Calculated properties

Task: estimate the r2SCAN+rVV10 result for aniline adsorbed on GaN(10-10), with one OH on each top Ga and one H on each top N (intact molecule, surface coverage 1.01 nm^-2).
Answer: shortest hydrogen bond (O-H···N, from the surface's H to the acceptor) 1.83 Å and largest change in N-H bond length on adsorption 0.014 Å

Q: What does r2SCAN+rVV10 give for aniline adsorbed on GaAs(110), with one OH on each top Ga and one H on each top As (intact molecule, surface coverage 0.74 nm^-2) (remark: the clean slab may have lower forms; a bond of the surface opens)?
A: The shortest hydrogen bond (N-H···O, from the adsorbate's H to the acceptor) is 1.92 Å, the largest change in C-N bond length on adsorption is -0.018 Å and the largest change in N-H bond length on adsorption is 0.013 Å.

Task: estimate the r2SCAN+rVV10 result for SiMe3(NMe2) adsorbed on Ge(100)-(2×1), with one SH and one H on each dimer, and every SH on the same side of the row (intact molecule, surface coverage 0.78 nm^-2) (remark: at best metastable, as a reacted form is lower in r2SCAN+rVV10).
Answer: shortest hydrogen bond (S-H···N, from the surface's H to the acceptor) 1.72 Å, largest change in Si-N bond length on adsorption 0.033 Å, largest change in C-N bond length on adsorption 0.013 Å and largest change in Si-C bond length on adsorption -0.011 Å

Task: estimate the r2SCAN+rVV10 result for O$_{3}$ on zincblende ZnS(110), H$_{2}$S coverage one per top Zn with 1/3 dissociative (SH + H) (intact molecule, surface coverage 0.82 nm^-2) (remark: at best metastable, as a reacted form is lower in r2SCAN+rVV10).
Answer: shortest hydrogen bond (S-H···O, from the surface's H to the acceptor) 2.11 Å and largest change in O-O bond length on adsorption 0.038 Å